Within RPBE, P at the Σ9 (111)/(-1-15)[1-10] asymmetric tilt grain boundary in fcc Cu (one solute atom per 1.00 nm²) (remark: the same calculation in r2SCAN missed its lab check) is found to have a segregation energy from a substitutional site in bulk Cu (negative if bound) (most stable site) of -0.44 eV.
Within r2SCAN with semicore states, an In atom (bonded to 5 O at 2.06 to 2.24 Å) (the lower in coupling of 2 such) in amorphous InGaO_x (In/Ga = 2/1) (non-defective cell, melt-quench realization 4) (remark: such values missed their lab check, which had only other elements; a learned potential made the glass) is found to have a quadrupole coupling C_Q of ¹¹⁵In of -208 MHz.
one Sn adatom at the triangular-microfaceted B step of the Ti(0001) surface was studied in r2SCAN+rVV10 (remark: this method missed its lab check on barriers; the adatom is metastable, as it's lower once it enters or rearranges the surface), where its hopping barrier along the step's foot equals 0.184 eV, its barrier for descending the step by a hop, from its upper edge equals 0.897 eV and its barrier for descending the step by exchange, from its upper edge equals 0.062 eV.
Within r2SCAN+rVV10, the band of the skeletal bend at C bonded to O and Ru (mixed with the antisymmetric Ru-C stretch of C bonded to O and Ru; skeletal bend at Ru bonded to six C and N; the lower in wavenumber of 2 such; one mode per cell) at the reacting site after the step Ru(chd)(CO)3 → Ru(chd)(CO)2* + CO (chd = 1,3-cyclohexadiene) on β-Si3N4(0001) covered with NH2 (6.0 nm⁻²) and NH (6.0 nm⁻²) (slab model with a cell area of 1.5 nm²) (remark: such values missed their lab check in r2SCAN+rVV10; the product may have lower forms) is found to have a harmonic wavenumber of 454 cm-1 and a harmonic wavenumber with D in place of H of 454 cm-1.
Boron incorporated on the magnesium sublattice complexed with titanium incorporated on the magnesium sublattice in MgO (charge +1, spin 1, about C1 symmetry, nucleus: O with 5 Mg at 2.05 to 2.13 Å and 1 Ti at 2.20 Å, 2.2 Å from the atom with the most spin) was studied in PBEsol on HSE06 geometries, where its isotropic ¹⁷O hyperfine coupling a equals 0.41 MHz, its axial ¹⁷O hyperfine coupling b (A∥ = a + 2b) equals 1.52 MHz, its quadrupole coupling eQVzz/h of ¹⁷O equals -0.67 MHz and its net spin on the atom (in its Voronoi cell) equals 0.047 electrons.
Within DFT-r2SCAN, B substituting for Si at the coincidence interface of C54 TiSi2(001) with N-terminated TiN(111) (substituting on the most compressed Si site, one solute atom per 1.38 nm², matched at 7:19 surface cells, rotated by 4.2°, TiN strained by -3.1% and -3.6%, with a the shortest axis and c the longest) (remark: not checked against measurements; an idealized interface, with no sites tried inside the TiN) is found to have a segregation energy from a substitutional site in bulk TiSi2 (negative if bound) of -1.49 eV.
Within HSE06-D3(BJ)//r2SCAN+rVV10, the etch step (*O)SiF3 + H2O(g) → *OH + SiF3(OH)(g) (H2O breaking the last Si-O back bond; once the site has reacted with 2 HF) on α-cristobalite SiO2(101) surface with 4.9 NH2 groups per nm² (lateral cell size: 1.63 nm²) (remark: not checked against measurements; the surface is metastable, as it has a lower form) is found to have an adsorption energy before reaction (negative if bound) of -0.50 eV, a reaction energy (from the separated reactants to the separated products) of 0.56 eV, a reaction energy (from the separated reactants to the separated products, at the best site found) of 0.33 eV and a reaction energy (from the separated reactants to the adsorbed products, before desorption) of -0.27 eV.
Ga on Al's site next to interstitial H in α-Al2O3 in R-3c (net spin 0 μB at charge +1 and 1 μB at charge 0, in a metastable form at charge +1) was studied in DD-r2SCAN (remark: one charge is never the lowest (negative U)), where its transition level above valence band (+1/0) equals 7.02 eV and its transition level below conduction band (+1/0) equals 3.12 eV.
Yttrium incorporated on the aluminum sublattice complexed with a native nitrogen interstitial in AlN (charge +2, spin 1/2, about C1 symmetry, nucleus: N with 4 Al at 1.86 to 1.89 Å, 2.69 Å from the atom with the most spin) was studied in DFT-HSE06, where its isotropic ¹⁴N hyperfine coupling a equals 8.01 MHz, its axial ¹⁴N hyperfine coupling b (A∥ = a + 2b) equals 2.73 MHz, its quadrupole coupling eQVzz/h of ¹⁴N equals 0.33 MHz, its field-gradient asymmetry η equals 0.88, its net spin on the atom (in its Voronoi cell) equals 0.049 electrons and its net s spin on the atom (in its PAW sphere) equals 0.003 electrons.
C diffusion along the coincidence interface of Ru(0001) with Si-terminated 3C-SiC(111) (domain-matched at 4:3 surface unit cells, 30° twist, SiC carrying strains of 1.4% and 1.4%) was studied in RPBE (remark: the same calculation in r2SCAN missed its lab check; an idealized interface), where its activation energy including any defect formation (along [2-1-10]) equals 1.24 eV, its activation energy including any defect formation (along [01-10]) equals 1.24 eV, its activation energy in the easiest direction minus the bulk's equals -0.15 eV and its activation energy in the easiest direction minus the bulk's, plus the segregation energy equals -0.73 eV.
Vacancy-mediated indium diffusion in MoC in P-6m2 (substitutional on the Mo site, paired with a Mo vacancy, chemical potentials limited by the elemental phases or spontaneous vacancy formation, competing compounds neglected) was studied in RPBE on r2SCAN geometries (remark: the same calculation in r2SCAN missed its lab check; diffusion in real samples may be far faster), where its activation energy of diffusion with equilibrium vacancies (Mo-rich) equals 8.23 eV and its activation energy of diffusion with equilibrium vacancies (C-rich) equals 7.87 eV.
Within r2SCAN+rVV10, GaN(10-10) carrying 8.1 × 10¹⁴ HF cm⁻² on a termination of one OH per top Ga and one H per top N (in-plane supercell area: 0.99 nm2) (remark: a rebuilt layer, which a real surface needn't reach) is found to have a shift of the vacuum level from the unmodified surface (against the potential deep in the slab) of -1.20 eV.
an extra Rh atom in amorphous SiO2 of low density (charge -1, Fermi level at mid-gap, mean over cells' lowest sites) was studied in DFT-r2SCAN (remark: not checked against measurements; the glass is a bond-switching model), where its solution energy (against bulk Rh) equals 5.29 eV and its solution energy (against a free Rh atom) equals -0.11 eV.
Within HSE06 on r2SCAN geometries, a Zn atom (bonded to 3 O; to 4 O without the defect; 1.68 Å from the defect) at an O vacancy (charge 0; the missing O was bonded to 4 Zn; nearest metals Zn at 1.6 Å, Zn at 1.6 Å, Zn at 1.7 Å, Zn at 2.1 Å and Ga at 3.5 Å) in amorphous In-Ga-Zn oxide (In:Ga:Zn = 5:1:6) (remark: such values missed their lab check; a learned potential made the glass) is found to have a quadrupole coupling C_Q of ⁶⁷Zn of 10.2 MHz.
Within DFT-HSE06, Zr on Hf's site next to Zr on Hf's site in monoclinic HfO2 in P21/c (charge -1, spin 1/2, about C1 symmetry, nucleus: Hf with 7 O at 2.04 to 2.26 Å, 3.56 Å from the atom with the most spin) (remark: hardly checked against measurements for such a metal; the isotropic part lacks core polarization) is found to have a principal ¹⁷⁷Hf hyperfine value (smallest in size) of 8.45 MHz, a principal ¹⁷⁷Hf hyperfine value (middle in size) of 9.23 MHz and a principal ¹⁷⁷Hf hyperfine value (largest in size) of 9.57 MHz.
Interstitial C next to interstitial C in 4H-SiC in P63mc (in its lowest form at each charge) was studied in DD-r2SCAN (remark: not checked against measurements), where its lowest principal value of the elastic dipole (positive if it expands the crystal) (charge 0) equals 12.5 eV, its middle principal value of the elastic dipole (positive if it expands the crystal) (charge 0) equals 17.2 eV and its highest principal value of the elastic dipole (positive if it expands the crystal) (charge 0) equals 65.7 eV.
An O atom (bonded to 2 Ga and 1 Zn at 1.81 to 1.96 Å) in In-Ga-Zn oxide (amorphous, 1:4:1 metal atomic ratio) (non-defective cell, melt-quench realization 3) was studied in LAK on r2SCAN geometries (remark: such values missed their lab check; a learned potential made the glass), where its quadrupole coupling C_Q of ¹⁷O equals 4.56 MHz.
Ru in Fm-3m ([210] tensile deformation with full transverse and shear relaxation) was studied in DFT-r2SCAN, where its transverse strain (perpendicular to the load and to [001], at 1% tensile strain) equals -0.1 %, its transverse strain (perpendicular to the load and to [001], at 2.5% tensile strain) equals -0.3 % and its transverse strain (perpendicular to the load and to [001], at 5% tensile strain) equals -0.7 %.
Within r2SCAN molecular dynamics, a recoil event initiated on the antimony sublattice of Sb2Te3 (tetradymite structure, 6-fold coordinated by Te, 140-atom supercell at 0 K, r2SCAN+rVV10 lattice constants, recoil ~3° from [10-10] and 42° from a bond direction, impact parameter 2.1 Å with the Te atom 2.4 Å ahead, single trajectory at 9.95 eV recoil energy) is found to have a time of the highest potential energy of 282.9 fs, a distance of the struck atom from its site (at the highest potential energy) of 3.34 Å, a closest Sb-Sb approach in the cell of 2.74 Å, a closest Sb-Te approach in the cell of 2.40 Å and a closest Te-Te approach in the cell of 3.02 Å.
H atom adsorption on the (111) surface of Al in Fm-3m (surface: vicinal (332) (unreconstructed), step: B (close-packed, triangular microfacet), terrace width: 13.1 Å, coverage: 1 H/8.5 Å of step, site: mid-terrace hcp hollow, coordination: 3 Al_terrace) was studied in DFT-PBEsol (remark: converged only to about 0.04 eV), where its change in the work function from the clean surface's equals 0.00 eV.
Ti-site Ru at the (113) twin boundary in the C54 phase of TiSi2 (1 solute atom per 0.72 nm², axes chosen with a < b < c) was studied in DFT-PBEsol (remark: not checked against measurements), where its segregation energy from a substitutional site in bulk TiSi2 (negative if bound) (most stable site) equals -1.00 eV.
Within optB86b-vdW on r2SCAN geometries, cobalt incorporated on the silicon sublattice in Mo3Si in Pm-3n (remark: not checked against measurements) is found to have a solution energy (against bulk Co and bulk Si) of 1.42 eV.
the conversion of surface-bound NH3 to surface-bound NH2 and one H adatom on Ir(211) with acac preadsorbed at an areal density of 1.6 nm⁻² (1.82 nm² cell, acac: acetylacetonate) was studied in rev-vdW-DF2 (remark: this method missed its lab check on clean surfaces' barriers; the layer has a lower arrangement that the search missed; counts from the reactant's rearranged layer; the search may have missed a lower arrangement of the layer), where its reverse activation barrier from the separately adsorbed products equals 1.58 eV.
the aqueous cleavage of the Si-P bond of SiH2(OH)-PH2 (a cluster model of phosphorus-doped silicon) by water (helped by NH3) (3 further explicit waters, etchant at 1 mol/L, associative path) was studied in ωB97M-V/SMD//B3LYP-D4 (remark: this method missed its lab check), where its gas-phase electronic part of the Gibbs energy barrier at 25 °C equals -30.5 kJ/mol, its continuum solvation part of the Gibbs energy barrier at 25 °C equals 25.7 kJ/mol, its zero-point part of the Gibbs energy barrier at 25 °C equals 3.3 kJ/mol, its thermal enthalpy part of the Gibbs energy barrier at 25 °C equals -2.5 kJ/mol and its entropic (-TΔS) part of the Gibbs energy barrier at 25 °C equals 56.1 kJ/mol.
A surface O atom (bonded to 3 La, and to Al of the adsorbate; 0.3 Å below the adsorbate-free surface's top heavy atom) beside the adsorbed product of the step O-H* + AlCl3 → O-AlCl2* + HCl on La2O3(0001) (hexagonal, hydroxylated, 10.0 OH/nm²) (0.83 nm⁻² coverage) was studied in HSE06 ΔSCF on r2SCAN+rVV10 geometries (remark: its lab check passed, but had no case like this; one of several forms of this termination; the surface is metastable, as it has a lower form; the substrate's O line converged slowly; the product may have lower forms; a little less sure, as it converged slowly), where its core-level O 1s binding-energy shift (relative to the substrate's own line) equals 0.84 eV.
A substitutional tellurium atom complexed with a substitutional zinc atom in Si (charge-state-specific ground-state geometry) was studied in DFT-r2SCAN, where its relaxation volume (charge 0) equals 13.7 Å³, its slope of the formation energy with tensile biaxial strain in the (001) plane (charge 0) equals -105 meV/%, its slope of the formation energy with tensile strain under uniaxial stress along [110] (charge 0, minimum over orientations) equals -54 meV/% and its slope of the formation energy with tensile strain under uniaxial stress along [110] (charge 0, maximum over orientations) equals -44 meV/%.
a bilayer of SnSSe (S-Sn-Se from the bottom) on ZrS2 in AbC AcB stacking (sites lettered from the bottom, anions in capitals, strained to a common lattice) was studied in HSE06 on r2SCAN+rVV10 geometries (remark: not checked against measurements), where its valence band maximum relative to the vacuum above (at Γ) equals -6.490 eV, its share of the valence band maximum on layer 1 from the bottom equals 0.00 %, its share of the valence band maximum on layer 2 from the bottom equals 100 %, its conduction band minimum relative to the vacuum above (at M) equals -4.839 eV, its share of the conduction band minimum on layer 1 from the bottom equals 3 % and its share of the conduction band minimum on layer 2 from the bottom equals 97 %.
An O atom (bonded to 2 In and 1 Ga; 2.92 Å from the defect) at an O vacancy with one H 4.1 Å away (charge -1; as H on metal; the missing O was bonded to 3 In and 1 Ga; the metals nearest to the vacant site are In at 1.6 Å, In at 1.7 Å, In at 2.5 Å, In at 3.3 Å and In at 3.4 Å) in In-Ga-Zn oxide (amorphous, 4:1:1 metal atomic ratio) was studied in LAK on r2SCAN geometries (remark: such values missed their lab check; a learned potential made the glass; it may ionize in a larger cell; metals trap two of the electrons, and in HSE06 such forms are almost never as stable as charge +1), where its quadrupole coupling C_Q of ¹⁷O equals 4.21 MHz.
Within optB86b-vdW on r2SCAN geometries, vacancy-mediated zinc diffusion in NiSi2 in Fm-3m (occupying the Si lattice site, associated with a missing Si atom) (remark: not checked against measurements; an upper bound; activation energies built on it missed their lab check) is found to have a migration barrier (in all three dimensions) of 1.22 eV and a top of the highest hop in which the guest moves (above the lowest guest-vacancy pair) of 0.85 eV.
CH2 adsorbed on Si-terminated TaSi2(10-12) precovered with 7.9 CH3 per nm² (1.53 nm² cell) was studied in rev-vdW-DF2 (remark: the surface itself rearranges; an adsorbed state may be short-lived; the layer has a lower arrangement that the search missed), where its net Bader charge on the adsorbate equals -1.39 e, its work function change on adsorption equals -0.15 eV and its highest harmonic wavenumber of the adsorbate equals 2937 cm-1.
Sb randomly substituted for Al in AlNi in Pm-3m (Al-site fraction 24%, overall site fraction 11.8/100, no phonons, direction-averaged) was studied in LDA + Kubo-Greenwood on PBEsol geometries (remark: a cell changed shape, which a film might not allow), where its residual resistivity equals 33.4 μΩ cm and its residual resistivity per defect concentration equals 2.8 μΩ cm per % of sites.
An In atom (bonded to 6 O at 2.13 to 2.49 Å) in amorphous InGaO_x (In/Ga = 3/1) (non-defective cell, melt-quench realization 6) was studied in LAK on r2SCAN geometries (remark: such values missed their lab check, which had only other elements; a learned potential made the glass), where its quadrupole coupling C_Q of ¹¹⁵In equals 239 MHz.